Zn$_2$HgPI$_3$ (No. 6); DFT (PBEsol) (remark: without LO-TO splitting); top zone-centre optical mode: 377 cm-1